Computed values

Calculations on a dangling bond on a Si atom back-bonded to three Si, near the interface between SiO2 and Si-strained Si0.75Ge0.25(001) (0.8 Å into the Si0.75Ge0.25 from interface 2) with HSE06 (remark: one site in one model; this method failed its lab check on Si and SiC) yield an ε(0/-1) − E_VBM, Si0.75Ge0.25 of 0.68 eV, an energy from the 0/-1 defect transition level up to the Si0.75Ge0.25 CBM of 0.23 eV, a trap energy E_T − E_V for the 0/-1 transition, with respect to the a-SiO2 valence band of 5.07 eV and a conduction band minimum of amorphous SiO2 minus the (0/-1) charge transition level of 2.40 eV.
With TASK, we obtain for a near-interfacial H_i defect in a heterostructure of HfO2/SiO2 on Si0.75Ge0.25(001) epitaxially strained to Si (0.7 Å into the amorphous SiO2 from interface 4, the lower (001) face of Si0.75Ge0.25 against SiO2, bonded to 1 O at charge +1, bonded to 1 Si at charge -1) (remark: one site in one model; one charge is only metastable; not converged with the cell's size; its depth differs with its charge; the same calculation in HSE06 missed its lab check) an ε(+1/-1) − E_VBM, Si0.75Ge0.25 of -0.24 eV.
Calculations on interstitial H near the interface of pseudomorphic Si0.75Ge0.25 on Si(001) (6.8 Å into the Si from interface 1, bonded to 2 Si at charge +1, bonded to 1 Si at charge -1) with r2SCAN (remark: one site in one model; the same calculation in HSE06 missed its lab check) yield an ε(+1/-1) − E_VBM, Si0.75Ge0.25 of 0.30 eV.